First-principles data

[r²SCAN] Bi2OS2 in Cmc21: peak electromechanical coupling k² of the shear thickness mode = 14.0 %, highest transverse thin-film piezoelectric coefficient e_31,f = 1.23 C/m², maximum energy harvesting figure of merit = 4.8 GPa
[r²SCAN] ScGeNbO6 in P42nm: peak electromechanical coupling k² of the shear thickness mode = 3.7 %, highest transverse thin-film piezoelectric coefficient e_31,f = 1.17 C/m², maximum energy harvesting figure of merit = 5.2 GPa
[r2SCAN+rVV10 and r2SCAN] Hg3S4Zn in P-43m: peak electromechanical coupling k² of the shear thickness mode = 11.0 %, highest transverse thin-film piezoelectric coefficient e_31,f = 0.83 C/m², maximum energy harvesting figure of merit = 3.9 GPa
[r2SCAN+rVV10 and r2SCAN] Bi2CaSrZn in Cmc21: peak electromechanical coupling k² of the shear thickness mode = 6.6 %, highest transverse thin-film piezoelectric coefficient e_31,f = 0.77 C/m², maximum energy harvesting figure of merit = 2.6 GPa
[r²SCAN] Ag2MgSiS4 in I-42m: peak electromechanical coupling k² of the shear thickness mode = 5.6 %, highest transverse thin-film piezoelectric coefficient e_31,f = 0.37 C/m², maximum energy harvesting figure of merit = 1.9 GPa
[r²SCAN] BeSiP2 in I-42d: peak electromechanical coupling k² of the shear thickness mode = 0.4 %, highest transverse thin-film piezoelectric coefficient e_31,f = 0.18 C/m², maximum energy harvesting figure of merit = 0.4 GPa
[r²SCAN] BrLi6O5P in F-43m: peak electromechanical coupling k² of the shear thickness mode = 8.6 %, highest transverse thin-film piezoelectric coefficient e_31,f = 0.58 C/m², maximum energy harvesting figure of merit = 3.9 GPa
[r2SCAN+rVV10 and r2SCAN] KLaSiSe4 in P21: peak electromechanical coupling k² of the shear thickness mode = 3.8 %, highest transverse thin-film piezoelectric coefficient e_31,f = 0.27 C/m², maximum energy harvesting figure of merit = 0.91 GPa